Computed values

| Crystal | System | Method | Remark | E_ads before reaction (negative = bound) [eV] | Overall reaction energy, from separated reactants to separated products [eV] | Reaction energy for the lowest-energy site found, between separated reactants and separated products [eV] | E_rxn with the gaseous product still adsorbed, relative to the separated reactants [eV] |
|---|---|---|---|---|---|---|---|
| Si(100)-(2×1) with H-Si-Si-H surface dimers | reaction Si-H* + Ir(acac)3 → Si-Ir(acac)2* + Hacac (ligand exchange on a hydrogen-ended surface), 1.18 nm² surface cell | RPBE//r²SCAN+rVV10 | not checked against measurements; a structure isn't fully relaxed | 0.51 | 1.33 | 0.72 | 2.03 |